Formula, Space group, System, Theory, Remark, Result
Al2NP, No. 156, "(11-20) facet, slab thickness = 6.9 Å", RPBE+D3, -, electron affinity 3.59 eV
Zr10Al6O, No. 162, -, DFT (r2SCAN), -, density of states within about 0.4 eV of the Fermi level 0.805 states/eV per atom
ZrVF6, No. 139, -, r2SCAN+rVV10, -, largest spin moment on one atom 2.202 μB
Ti4CN3, R-3m, "neutral Ti vacancy (next to 3 C and 3 N), 32-atom cell", DFT (r2SCAN), -, density of states within about 0.4 eV of the Fermi level 0.299 states/eV per atom
AlBN2, P3m1, -, DFT (PBE), -, lattice constant a 2.860 Å; lattice constant c 9.395 Å; density 3.284 g/cm³; mean distance to the nearest neighbour 1.665 Å; shortest distance between two atoms 1.523 Å
L10 PdAu, No. 123, "(110) facet, slab thickness = 12.0 Å", PET-MAD-S 1.6 (machine-learned potential), -, surface energy 1.36 J/m2
ordered Sn0.25Ge0.75O2, No. 21, -, DFT (PBEsol), -, highest zone-centre vibration of the computed cell 806.8 cm⁻¹; energy of mixing from SnO2 and GeO2 in the I41/amd structure 34.34 meV/atom
W2S3Te, Imm2, "neutral W vacancy (site 3 of 3), 24-atom cell, from the pure elements", DFT (PBE), doubtful: it includes the strain energy of another functional's geometry, formation energy 5.80 eV
alpha-Hf, -, "neutral nitrogen interstitial defect, vs. pure elements, 36 atoms/cell", DFT (r2SCAN), doubtful: it includes the strain energy of another functional's geometry, formation energy -4.40 eV
Si6C5Ge, No. 1, -, DFT (PBE), -, density of states within about 0.4 eV of the Fermi level 0.101 states/eV per atom
ordered Zr0.5Ti0.5Si2, No. 6, -, DFT (LDA), -, density of states within about 0.4 eV of the Fermi level 0.274 states/eV per atom
HfVSe4, No. 10, -, PBE+D3(BJ), -, density of states within about 0.2 eV of the Fermi level 0.452 states/eV per atom; spin polarisation near the Fermi level 71.46 %; largest spin moment on one atom 1.200 μB